Calculated properties

| Crystal | System | Functional | Remark | 0 K thermochemical limit for the reaction [eV] |
|---|---|---|---|---|
| gas-phase dissociative ionization e⁻ + La(vinyl)Cl2 → LaCl2⁺ + C2H3 + 2 e⁻ | - | CCSD(T)//ωB97X-D3(BJ) | not checked against measurements | 9.38 |
| dissociative electron attachment to gas-phase SiFClI2 yielding SiFI2⁻ + Cl | - | B2GP-PLYP-D3(BJ)//ωB97X-D3(BJ) | not checked against measurements | 1.43 |
| gas-phase dissociative ionization e⁻ + OEt → C2H5 + O⁺ + 2 e⁻ | parent molecule: ethoxyl radical | CCSD(T)//ωB97X-D3(BJ) | not checked against measurements; a structure keeps a stray imaginary mode | 17.38 |
| gas-phase dissociative ionization e⁻ + Hf(CH2SiMe3)Cl3 → HfCl3⁺ + CH2SiMe3 + 2 e⁻ | - | ωB97M-V//ωB97X-D3(BJ) | not checked against measurements | 11.36 |
| the gas-phase ion-pair formation e⁻ + In(NHMe) → In⁺ + NHMe⁻ + e⁻ | - | r²SCAN-D4//ωB97X-D3(BJ) | not checked against measurements | 8.21 |
| the gas-phase dissociative ionization e⁻ + TiMeF2 → TiMeF + F⁺ + 2 e⁻ | - | r²SCAN-D4//ωB97X-D3(BJ) | not checked against measurements | 24.05 |
| gas-phase ion-pair dissociation e⁻ + ZnCl2 → ZnCl⁺ + Cl⁻ + e⁻ | - | CCSD(T)//ωB97X-D3(BJ) | not checked against measurements | 9.82 |
| gas-phase dissociative ionization e⁻ + CH2Ph → C7H6 (SMILES [CH]c1ccccc1) + H⁺ + 2 e⁻ | parent molecule: benzyl radical | B2GP-PLYP-D3(BJ)//ωB97X-D3(BJ) | not checked against measurements; spin-contaminated; a ground state's spin is unsure | 18.24 |
| dissociative ionization of gaseous CoOCl into CoCl + O⁺ + 2 e⁻ by electron impact | - | CCSD(T)//ωB97X-D3(BJ) | not checked against measurements; some of this molecule's thresholds have a large triples correction; spin-contaminated | 18.08 |
| gas-phase dissociative electron attachment e⁻ + nPrNH2 → CH3CH2CH2NH + H⁻ | parent molecule: propylamine | r²SCAN-D4//ωB97X-D3(BJ) | not checked against measurements | 3.29 |
| the gas-phase dissociative electron attachment e⁻ + NiCl2(AsH3) → NiCl2⁻ + AsH3 | - | r²SCAN-D4//ωB97X-D3(BJ) | not checked against measurements | -1.96 |
| gas-phase dissociative ionization e⁻ + TiCl3(NMe2) → TiCl2(NMe2)⁺ + Cl + 2 e⁻ | - | PBE0-D3(BJ)//ωB97X-D3(BJ) | not checked against measurements | 11.68 |
| EI fragmentation MoF + e⁻ → F⁺ + Mo + 2e⁻ in the gas phase | - | r²SCAN-D4//ωB97X-D3(BJ) | not checked against measurements | 22.35 |
| the gas-phase dissociative electron attachment e⁻ + BHF → BH + F⁻ | - | ωB97M-V//ωB97X-D3(BJ) | not checked against measurements | 2.95 |
| gas-phase ion-pair dissociation e⁻ + VO(OH)2 → V(OH)2⁺ + O⁻ + e⁻ | - | PBE0-D3(BJ)//ωB97X-D3(BJ) | not checked against measurements | 11.96 |
| gas-phase dissociative ionization e⁻ + SiMe2(NEtMe) → SiMe(NEtMe)⁺ + CH3 + 2 e⁻ | - | CCSD(T)//ωB97X-D3(BJ) | not checked against measurements | 9.50 |